Simulation summary

Hf4NbCN4 (Cm), neutral O interstitial, 30-atom cell, from the pure elements by SevenNet-0 (machine-learned potential) -> formation energy -1.55 eV
K5PdO2Br (P4/mmm, no. 123), neutral K self-interstitial (K_{i}), 36-atom cell, from the pure elements by BEEF-vdW (remark: doubtful: it includes the strain energy of another functional's geometry) -> formation energy 1.06 eV
Au7In6Sb2 (P-3m1, no. 164), neutral Au vacancy (VAu) (site 2 of 4), 45-atom cell, from the pure elements by HSE (remark: doubtful: it includes the strain energy of another functional's geometry) -> formation energy 0.45 eV
SrCu2Al3 (Cmcm, no. 63), neutral Cu-on-Al antisite (CuAl) (8-fold site), 24-atom cell, from the pure elements by r²SCAN+D3(BJ)-ATM+SOC (remark: doubtful: it includes the strain energy of another functional's geometry) -> formation energy 0.56 eV
K2TlAsCl6 (R3, no. 146), neutral Tl self-interstitial (Tl_{i}), 30-atom cell, from the pure elements by PET-OMat-S (machine-learned potential) -> formation energy 0.15 eV
Mg4PdAg2Sn (R-3m), neutral Mg vacancy (14-fold site), 32-atom cell, from the pure elements by r²SCAN+rVV10 (remark: doubtful) -> formation energy 1.06 eV
LiTiNO (Pmmn, no. 59), neutral O vacancy (VO), 32-atom cell, from the pure elements by r²SCAN+rVV10 -> formation energy 6.15 eV
PbSnTe2 (R3m, no. 160), neutral Sn-on-Pb antisite (SnPb), 28-atom cell, from the pure elements by vdW-DF3-opt1 (remark: doubtful: it includes the strain energy of another functional's geometry) -> formation energy 0.21 eV
Cu3AlTe4 (I-42m, no. 121), neutral Al vacancy (VAl), 32-atom cell, from the pure elements by GGA-PBEsol -> formation energy 2.43 eV
YTe2 (P4/nmm), neutral Te-on-Y antisite, 24-atom cell, Y-rich by PET-OMAD-S (machine-learned potential) (remark: doubtful: the cell's symmetry or starting geometry may have kept it from a lower structure) -> formation energy 6.51 eV
ordered Hf0.5Ti0.5Si2 (Pmma, no. 51), neutral Si vacancy (VSi) (site 1 of 4), 48-atom cell, from the pure elements by r²SCAN+D3(BJ)-ATM -> formation energy 0.61 eV
Fe5Co6Si (Immm), neutral Co vacancy (14-fold site), 24-atom cell, from the pure elements by WC (remark: doubtful: it includes the strain energy of another functional's geometry) -> formation energy 1.59 eV
Sc4SbTe3 (Cmmm, no. 65), neutral Sc vacancy (VSc) (next to 1 Sb and 5 Te), 32-atom cell, from the pure elements by GGA-PBEsol -> formation energy 0.55 eV
InAl3PAs3 (Pmm2, no. 25), neutral As-on-P antisite (AsP), 32-atom cell, from the pure elements by GGA-PBEsol -> formation energy 0.21 eV
Ni5GaSe2, neutral Se vacancy in a sheet, 32-atom cell, from the pure elements by r²SCAN -> formation energy 2.76 eV
Ru6Al5P (Immm, no. 71), neutral Ru vacancy (VRu) (next to 7 Al, 1 P and 6 Ru), 24-atom cell, from the pure elements by HSE (remark: doubtful: it includes the strain energy of another functional's geometry) -> formation energy 1.88 eV
MgYZn4 (P6/mmm, no. 191), neutral Y vacancy (VY), 36-atom cell, from the pure elements by LDA (remark: doubtful: it includes the strain energy of another functional's geometry) -> formation energy 3.48 eV
Pb3SnS3Se (Cm, no. 8), neutral Pb vacancy (VPb) (site 6 of 6), 48-atom cell, from the pure elements by GGA-PBEsol -> formation energy 1.58 eV
MgRh2PdB (P4/mmm), neutral Pd-on-Rh antisite, 30-atom cell, from the pure elements by r²SCAN+SOC (remark: doubtful: it includes the strain energy of another functional's geometry) -> formation energy -0.40 eV
Ir3Ni (P-6m2, no. 187), neutral Ir vacancy (VIr) (next to 12 Ir), 36-atom cell, Ir-rich by HSE (remark: doubtful: it includes the strain energy of another functional's geometry) -> formation energy 1.11 eV
MgIrRhAl (F-43m), neutral Al-on-Rh antisite, 32-atom cell, from the pure elements by HSE (remark: doubtful: it includes the strain energy of another functional's geometry) -> formation energy 1.16 eV
Ca2RuRh3Si4 (P-4m2, no. 115), neutral Rh self-interstitial (Rh_{i}), 30-atom cell, from the pure elements by HSE (remark: doubtful: it includes the strain energy of another functional's geometry) -> formation energy 0.79 eV
La6AsP2Te3 (P-1, no. 2), neutral P self-interstitial (P_{i}), 36-atom cell, from the pure elements by PET-OMAD-S (machine-learned potential) -> formation energy 0.43 eV
PtPdSi (Pnma, no. 62), neutral Si vacancy (VSi), 24-atom cell, from the pure elements by GGA-PBEsol -> formation energy 2.91 eV